According to r2SCAN, InGaAlSb3 (indium gallium aluminum antimonide) in #8 (+3% strain along [001], no Poisson relaxation) has a lowest zone-centre optic mode frequency (negative when imaginary) of 51.01 cm^-1.
At the PBEsol level, the Nb-Ga compound Nb10Ga7 in #162 shows a lowest zone-centre optic mode frequency (negative when imaginary) of 80.86 cm^-1.
At the r2SCAN+D3(BJ) level, C36H30N4 in P-1 (at 2 GPa) shows a lowest zone-centre optic mode frequency (negative when imaginary) of 63.05 cm^-1.
According to PBEsol, Ta5WNb6 in Immm has a lowest zone-centre optic mode frequency (negative when imaginary) of 95.84 cm^-1.
At the MACE-MPA-0 (machine-learned potential) level, Y2SiSe in #166 shows a lowest zone-centre optic mode frequency (negative when imaginary) of 112.0 cm^-1.
According to PET-MAD-S 1.6 (machine-learned potential), the Ru-Pt compound Ru7Pt in #42 has a lowest zone-centre optic mode frequency (negative when imaginary) of 94.76 cm^-1.
At the PET-OMat-S (machine-learned potential) level, MnBPb in #11 shows a lowest zone-centre optic mode frequency (negative when imaginary) of 27.23 cm^-1.
At the SevenNet-l3i5 (machine-learned potential) level, Hf4InC2Sb in P-6m2 shows a lowest zone-centre optic mode frequency (negative when imaginary) of 35.05 cm^-1.
At the HSE06 level, Co3Pt2Si5 (cobalt platinum silicide) in #123 shows a lowest zone-centre optic mode frequency (negative when imaginary) of -63.66 cm^-1.
According to HSE06, the Ta-Fe-Cu compound Ta4FeCu3 in #123 has a lowest zone-centre optic mode frequency (negative when imaginary) of 56.65 cm^-1.
At the PET-OMAD-S (machine-learned potential) level, NaAuI6 (sodium gold iodide) in #2 shows a lowest zone-centre optic mode frequency (negative when imaginary) of 26.90 cm^-1.
According to WC, Au2ZnSiS4 in #82 has a lowest zone-centre optic mode frequency (negative when imaginary) of -34.72 cm^-1.
At the EAM (force field) level, the Ni-Co compound NiCo3 in #129 shows a lowest zone-centre optic mode frequency (negative when imaginary) of 78.97 cm^-1.
According to rVV10, C6H5ClN2 in #2 (at 6 gigapascals) has a lowest zone-centre optic mode frequency (negative when imaginary) of 69.82 cm^-1.
According to MACE-MPA-0 (machine-learned potential), the W-Ir compound W3Ir in #223 has a lowest zone-centre optic mode frequency (negative when imaginary) of -39.63 cm^-1.
According to PET-MAD-S 1.6 (machine-learned potential), Ca2MgAg4In3 in P-4m2 has a lowest zone-centre optic mode frequency (negative when imaginary) of 43.61 cm^-1.
At the SevenNet-l3i5 (machine-learned potential) level, Sr3Ga2Cu2O5Se2 in I4/mmm shows a lowest zone-centre optic mode frequency (negative when imaginary) of 48.51 cm^-1.
At the MACE-MPA-0 (machine-learned potential) level, the Co-Pd compound Co7Pd in #187 shows a lowest zone-centre optic mode frequency (negative when imaginary) of 98.32 cm^-1.
According to BEEF-vdW, ordered InGaS0.5Se2.5 in #164 has a lowest zone-centre optic mode frequency (negative when imaginary) of -141.5 cm^-1.
At the PBEsol level, USb2 (uranium antimonide) in #62 shows a lowest zone-centre optic mode frequency (negative when imaginary) of 37.15 cm^-1.
At the rev-vdW-DF2 level, TeAsI in #12 shows a lowest zone-centre optic mode frequency (negative when imaginary) of 42.71 cm^-1.
At the MACE-MPA-0 (machine-learned potential) level, ordered In0.75Al0.25As0.5Sb0.5 in #156 shows a lowest zone-centre optic mode frequency (negative when imaginary) of 30.41 cm^-1.
According to MACE-MPA-0 (machine-learned potential), the Hf-Au-Hg compound HfAu4Hg in #12 (remark: doubtful: it relaxed to a cell whose proportions differ from the given one's by over 8%) has a lowest zone-centre optic mode frequency (negative when imaginary) of 54.87 cm^-1.
According to PBEsol+D3, COTe in #160 (at 2 gigapascals) has a lowest zone-centre optic mode frequency (negative when imaginary) of 115.5 cm^-1.